DFT results

We ran r²SCAN on calcium zinc germanide (CaZnGe₂) [P2₁/m] and found that its formation energy is -0.40 eV per atom.

We ran r²SCAN on titanium nickel boride (TiNiB₃) [Cmcm] and found that its absorption of a small sphere in water (400 to 700 nm) is 13 μm²/μm³ and its absorption of a small sphere in water (700 to 1350 nm) is 4.1 μm²/μm³.